Calculated properties

Formula  Symmetry  Case  observed  Method  Calculated band gap [eV]
tetragonal RuSn2  I4/mcm  -  -  GGA-PBEsol  0.00
hexagonal ordered Ni2Ge1.5Si1.5  P-6m2  -  -  GGA-PBEsol  0.00
BiSbTe3  R3m  -  -  HSE06 hybrid DFT  0.32
Rb2LiRhBr6  P-3m1  on the lattice of Rb2LiRhCl6  -  HSE06@PBE  2.63
rhombohedral LiInHf2O6  R3  uniaxially strained by -2% along [0001]  -  PBE0@PBE  6.53
cubic CdO  Fm-3m  -  optical gap 2.1 eV (mostly optical values, may exceed electronic gap)  PBE+U  0.00
rock-salt MgS  -  +2.25% biaxial (111) strain at constant perpendicular cell length  -  HSE06@PBE  3.66
Ga2S2Se  P-3m1  -  -  HSE06+D3(BJ)  0.00